With DFT (r2SCAN), we obtain for K$_{2}$InBi (P4$_{1}$) a formation energy of -0.4 eV/atom. With optB86b-vdW, we obtain for Nd$_{2}$N (R$\bar{3}$m) a formation energy of -1.0 eV/atom. Calculations on NbMnAs (Pnma) with DFT (r2SCAN) yield a formation energy of -0.5 eV/atom. Calculations on W$_{3}$MoB$_{4}$ (Pmm2) with DFT (r2SCAN) yield a formation energy of -0.4 eV/atom. With DFT (r2SCAN), we obtain for Rb$_{3}$KAs$_{2}$O$_{5}$ (Cm) a formation energy of -1.7 eV/atom. Calculations on TiV$_{2}$Co$_{3}$B$_{3}$ (Amm2) with DFT (r2SCAN) yield a formation energy of -0.6 eV/atom. With hybrid DFT (HSE06), we obtain for lithium cobalt arsenate (P2$_{1}$/c) a formation energy of -1.6 eV/atom. With DFT (r2SCAN), we obtain for Al4Ru5Ce (C2/m) a formation energy of -0.6 eV/atom. With DFT (r2SCAN), we obtain for Li$_{4}$Zn$_{2}$GeSi (P$\bar{6}$m2) a formation energy of -0.4 eV/atom. Calculations on GdPdCd (P-62m) with DFT-PBE yield a formation energy of -0.7 eV/atom. With r2SCAN+U+rVV10, we obtain for ATH (R3c) a formation energy of -1.9 eV/atom. When Al(OH)3 (phase not stated) is measured, the formation enthalpy is -304.9 kcal/mol, or -1.889 eV/atom (291 K, precipitated). With DFT (r2SCAN), we obtain for ScMnCo$_{4}$ (P6$_{3}$mc) a formation energy of -0.2 eV/atom. Calculations on chalcopyrite silver selenogallate with hybrid DFT (HSE06) yield a formation energy of -0.6 eV/atom. Experiment gives it a formation enthalpy of -239.4 kJ/mol (298 K, EMF). With DFT (r2SCAN), we obtain for LiPt$_{2}$Se$_{3}$ (R$\bar{3}$m) a formation energy of -0.6 eV/atom. With DFT (r2SCAN), we obtain for Nd$_{2}$CuZn (Pm$\bar{3}$m) a formation energy of -0.2 eV/atom. Calculations on Ta4V8H5 (P-6m2) with DFT (r2SCAN) yield a formation energy of -0.2 eV/atom. With DFT (r2SCAN), we obtain for PbZnF$_{4}$ (I4$_{1}$/a) a formation energy of -2.5 eV/atom. With r2SCAN+rVV10, we obtain for half-Heusler ThPtSn a formation energy of -1.2 eV/atom. Calculations on Mn$_{2}$SnSb (P$\bar{6}$m2) with DFT (r2SCAN) yield a formation energy of -0.1 eV/atom. With DFT (r2SCAN), we obtain for Zn5TeSe4 (I-4m2) a formation energy of -0.8 eV/atom. Calculations on MgFe(OH)$_{4}$ (P$\bar{3}$m1) with r2SCAN+rVV10 yield a formation energy of -1.5 eV/atom. With DFT (r2SCAN), we obtain for Ta$_{7}$Ni$_{16}$Be$_{6}$ (Fm$\bar{3}$m) a formation energy of -0.3 eV/atom. Calculations on Ta2Mn3Ni (P4/mmm) with DFT (r2SCAN) yield a formation energy of -0.1 eV/atom. Calculations on PuTc$_{2}$O$_{7}$ (Cmc2$_{1}$) with DFT (r2SCAN) yield a formation energy of -2.0 eV/atom.